DFT results

Calculations on ZrSn₂S₅Se [P3m1, No. 156] (+0.8% biaxial strain in the (0001) plane) with GLLB-SC yield a calculated band gap of 1.74 eV.

Calculations on CsTl₂InBr₄ [P2/m, No. 10] with DD-r2SCANH yield a calculated band gap of 3.75 eV.

Calculations on Lu₄N₃ [I4/mmm, No. 139] with HSE yield a calculated band gap of 0.00 eV.

Calculations on Ca₃S₂Se [P-3m1, No. 164] (-1.2% biaxial strain in the (10-10) plane) with WC yield a calculated band gap of 1.99 eV.

With r²SCAN, we obtain for AuAg₂Zn [P4/mmm, No. 123] (on the lattice of AuCu2Zn) a calculated band gap of 0.00 eV.

Calculations on Ag₂GeSiS₄ [Fmm2, No. 42] with HISS+SOC yield a calculated band gap of 2.47 eV.

Calculations on Ba₄Se₂STe [Pmmm, No. 47] with HSE yield a calculated band gap of 2.51 eV.

Calculations on YLu3Zr2P6 [Amm2] (-0.75% biaxial strain in the (010) plane) with HSE yield a calculated band gap of 0.00 eV.